DFT results

crystal, case, functional, remark, result
amorphous SiO2 with 4.1 OH/nm², "reaction O-H* + RuO4 → O-RuO3(OH)* at a full inhibitor layer of butyl(dimethylamino)dimethylsilane (bound by SiMe2(nBu)(NMe2) + H* → SiC6H15* + C2H7N; 2.1 per nm²), less one molecule per cell,, supercell area of 1.45 nm²", r²SCAN+rVV10, not checked against measurements; one patch of a glass that a learned potential made; the slab has a lower form, "apparent barrier (transition state vs. separated reactants) 0.94 eV; transition-state energy relative to the adsorbed state 1.49 eV; transition-state energy difference between the inhibited and uninhibited surfaces (inhibited − uninhibited, each at its best site) 0.30 eV; reaction energy from the separated reactants to the adsorbed products 0.81 eV"
clean (0001) facet of Ru, "reaction Ti(NMe2)4 → Ti(NMe2)3* + NMe2* (Ti(NMe2)4 = tetrakis(dimethylamido)titanium) at a full inhibitor layer of (dimethylamino)trimethylsilane (bound by SiMe3(NMe2) → SiC5H14N* + ½ H2; 1.9 per nm²), supercell area of 1.57 nm²", r²SCAN+rVV10, "not checked against measurements; the inhibitors move aside, over an unknown barrier; the top may be a constrained point on the way into the layer", "apparent barrier (transition state vs. separated reactants) 0.42 eV; transition-state energy difference between the inhibited and uninhibited surfaces (inhibited − uninhibited, each at its best site) 3.41 eV"
amorphous Al2O3 with 7.2 OH/nm², "reaction O-H* + GaCl3 → O-GaCl2* + HCl at a full inhibitor layer of (dimethylamino)trimethylsilane (bound by SiMe3(NMe2) + H* → SiC3H9* + C2H7N; 2.7 per nm²), less one molecule per cell,, supercell area of 1.11 nm²", rev-vdW-DF2//r²SCAN+rVV10, "not checked against measurements; from a constrained structure, not a true saddle; one patch of a glass that a learned potential made; the slab has a lower form; the true top may be higher", "apparent barrier (transition state vs. separated reactants) -0.73 eV; transition-state energy relative to the adsorbed state 1.19 eV; transition-state energy difference between the inhibited and uninhibited surfaces (inhibited − uninhibited, each at its best site) -0.07 eV"
a-Si3N4 with 4.3 NH2/nm² and 4.3 NH/nm², "reaction [C5H9O2]* + HfCp(NMe2)3 → NMe2* + [C5H9O2]Hf(C5H5)(NMe2)2 (HfCp(NMe2)3 = (cyclopentadienyl)tris(dimethylamido)hafnium) at a full inhibitor layer of pivalic acid (bound by tBuCOOH + NH2* → C5H9O2* + NH3; 3.4 per nm²), supercell area of 1.16 nm²", ωB97M-V//r²SCAN+rVV10, "not checked against measurements; from a constrained structure, not a true saddle; its edge-sharing tetrahedra may be unusually reactive; one patch of a glass that a learned potential made; other bonds change too; the slab has a lower form", apparent barrier (transition state vs. separated reactants) 5.68 eV; transition-state energy relative to the adsorbed state 6.55 eV
amorphous HfO2 with 6.7 OH/nm², "reaction [C2H3O2]* + Hf(MeCp)2Me(OMe) → Me* + [C2H3O2]Hf(MeCp)2(OMe)* (Hf(MeCp)2Me(OMe) = methoxo(methyl)bis(methylcyclopentadienyl)hafnium) at a full inhibitor layer of acetic acid (bound by AcOH + OH* → C2H3O2* + H2O; 6.7 per nm²), supercell area of 1.19 nm²", r²SCAN+rVV10, not checked against measurements; one patch of a glass that a learned potential made; other bonds change too, apparent barrier (transition state vs. separated reactants) 1.04 eV; transition-state energy relative to the adsorbed state 1.92 eV; reaction energy from the separated reactants to the adsorbed products 0.88 eV
clean (110) facet of W, "reaction Mo(CO)6 → Mo(CO)5* + CO* at a full inhibitor layer of butylamine (bound by BuNH2 → C4H10N* + ½ H2; 6.1 per nm²), less one molecule per cell,, supercell area of 1.48 nm²", rev-vdW-DF2//r²SCAN+rVV10, "not checked against measurements; the inhibitors move aside, over an unknown barrier; the top may be a constrained point on the way into the layer", "apparent barrier (transition state vs. separated reactants) 2.83 eV; transition-state energy difference between the inhibited and uninhibited surfaces (inhibited − uninhibited, each at its best site) 7.67 eV"